Ba3ZnO4 in R-3c by r2SCAN => bulk modulus 77 GPa
As1 Bi1 Hg1 in R3m, no. 160 by r²SCAN+rVV10 => As 4s orbital occupancy per atom 1.8, mean energy of the filled arsenic 4s states measured from the Fermi level -10.86 eV, As 4p orbital occupancy per atom 3.6, mean energy of the filled arsenic 4p states measured from the Fermi level -3.27 eV
KAsF6 in R-3m by r²SCAN shifted to the HSE06 gap => long-wavelength limit of the optical refractive index n∞ 1.41, electronic dielectric constant 1.98, refractive index at 589 nm 1.41, zero-frequency electronic birefringence Δn(0) 0.009, double refraction for 589 nm light 0.009, Abbe number Vd 110
Rb3YAc2O6 in C2/m by r²SCAN shifted to the HSE06 gap => long-wavelength limit of the optical refractive index n∞ 1.84, electronic dielectric constant 3.38, refractive index at 589 nm 1.87, zero-frequency electronic birefringence Δn(0) 0.062, double refraction for 589 nm light 0.068, Abbe number Vd 37